Computed values

- I4/mmm WSi2(101) on Cmcm BaPdS2(110): r2SCAN+rVV10 with HSE06 band edges (remark: this method failed a lab check: a barrier's change between two metals on one substrate) barrier height Φ_Bn 0.28 eV, barrier height Φ_Bp 0.92 eV
- film of cubic KCl(100) on hexagonal CdSe(10-10): r2SCAN+rVV10 with HSE06 band edges valence-band edge of KCl above that of CdSe -2.07 eV, conduction-band edge of KCl above that of CdSe 3.07 eV
- 1L SnO/Al(111) interface: r2SCAN+rVV10 with HSE06 band edges (remark: this method failed a lab check: a barrier's change between two contacts, against spectra) barrier height Φ_Bn 1.589 eV, barrier height Φ_Bp 2.399 eV
- film of rhombohedral Sb(0001) on orthorhombic Ag2BaSnSe4(010): r2SCAN+rVV10 (remark: this method failed a lab check: work of separation) work of separation 0.28 J/m2
- Ti3SiC2 deposited on 6H-SiC(0001): r2SCAN with HSE06 band edges (remark: this method failed its lab check) barrier height Φ_Bn 0.93 eV, barrier height Φ_Bp 1.98 eV [measured: Ti3SiC2 on SiC (4H): Schottky barrier for holes 0.46 eV (1e+20 carriers per cm³, annealed ohmic contact, Al-implanted p-type (Al concentration given), thermionic field emission fit, contact resistivity vs temperature)]
- Pm-3m FeRh(110) on Pm-3m Ni3Si(110): r2SCAN+rVV10 work of separation 4.54 J/m2, d_min (film–substrate) 2.33 Å, work function of FeRh minus that of Ni3Si 0.39 eV
- film of AlB2-type YSi2(11-20) on orthorhombic MoO3(100): r2SCAN+rVV10 d_min (film–substrate) 1.67 Å, interfacial dipole shift -2.57 eV
- arsenene on InSe: r2SCAN+rVV10 with HSE06 band edges (remark: this method failed a lab check: barrier for holes) valence-band edge of InSe above that of arsenene -0.727 eV
- ScSi deposited on InGaP2(001): DFT (r2SCAN) interfacial energy per unit area (γ_int) -0.07 J/m2
- amorphous Al0.8Si0.2O1.37N0.15 on GaAs: r2SCAN with hybrid band edges (remark: a learned potential made the glass; this method failed its lab check) conduction band offset (CBO, Al0.8Si0.2O1.37N0.15 relative to GaAs) 2.447 eV, valence band offset (VBO, hole barrier) 3.341 eV
- amorphous Ta0.5Y0.5O1.22N0.52/GaN insulator-semiconductor interface: dielectric-dependent PBE0 (remark: a learned potential made the glass) calculated band gap of the dielectric 4.157 eV
- film of wurtz-stannite Cu2MgSiS4(010) on post-perovskite CaPtO3(010): r2SCAN+rVV10 d_min (film–substrate) 2.05 Å
- P63mc MoN(10-10) on P63/mmc CuAlO2(10-10): r2SCAN+rVV10 with HSE06 band edges (remark: this method failed a lab check: a barrier's change between two metals on one substrate) barrier height Φ_Bn 0.95 eV, barrier height Φ_Bp 2.56 eV
- Fm-3m PbSe(111) on P-3m1 SrZn2As2(0001): r2SCAN+rVV10 with HSE06 band edges valence-band edge of PbSe above that of SrZn2As2 0.26 eV
- film of cubic HfN(100) on cubic Mg2Ge(111): r2SCAN+rVV10 d_min (film–substrate) 2.17 Å, interfacial dipole shift -0.59 eV
- film of cubic CaO(100) on rhombohedral KLuS2(0001): r2SCAN+rVV10 work of separation 0.25 J/m2, d_min (film–substrate) 2.69 Å, interfacial dipole shift 0.49 eV
- In0.9375Al0.0625As0.5P0.5–Ga0.75In0.25As heterointerface, coherently strained to (001)-oriented InP: HSE06+SOC conduction-band edge of Ga0.75In0.25As above that of In0.9375Al0.0625As0.5P0.5 -0.094 eV, valence-band edge of In0.9375Al0.0625As0.5P0.5 above that of Ga0.75In0.25As -0.269 eV, calculated bandgap of In0.9375Al0.0625As0.5P0.5 0.972 eV, calculated bandgap of Ga0.75In0.25As 0.609 eV
- film of hexagonal MgB2(0001) on wurtz-stannite Cu2HgSiS4(010): r2SCAN+rVV10 d_min (film–substrate) 2.50 Å, interfacial dipole shift -0.28 eV
- Ge(001)/NiGe(010) heterointerface with Si atoms occupying Ge sites, 1.55 × 10¹⁴ atoms per square centimeter: hybrid DFT (HSE06) (remark: an idealized interface; the same calculation in r2SCAN failed its lab check) segregation energy from bulk Ge -0.35 eV, segregation energy E_seg from the NiGe interior 0.01 eV, partitioning energy (bulk NiGe minus bulk Ge) -0.36 eV
- Zn0.125Mg0.875S0.5Se0.5–GaAs heterointerface, coherently strained to (110)-oriented GaAs: HSE06+SOC valence-band edge of Zn0.125Mg0.875S0.5Se0.5 above that of GaAs -1.947 eV, calculated bandgap of Zn0.125Mg0.875S0.5Se0.5 3.655 eV, calculated bandgap of GaAs 1.304 eV
- Yb3Si5 deposited on GaN(000-1): r2SCAN with HSE06 band edges (remark: this method failed its lab check) barrier height Φ_Bn 0.71 eV, barrier height Φ_Bp 2.45 eV
- film of tetragonal ZnGeAs2(110) on cubic ZnSe(110): r2SCAN+rVV10 with HSE06 band edges (remark: not checked against measurements) valence-band edge of ZnGeAs2 above that of ZnSe 1.02 eV, conduction-band edge of ZnGeAs2 above that of ZnSe -0.30 eV
- Sc3Si5 on Si(111), with segregated N: DFT (r2SCAN) interfacial energy per unit area (γ_int) 0.18 J/m2
- film of tetragonal ZnSnP2(100) on cubic GaP(100), lattice match 2: r2SCAN+rVV10 (remark: not checked against measurements) valence-band edge of ZnSnP2 above that of GaP 0.15 eV, conduction-band edge of ZnSnP2 above that of GaP -0.34 eV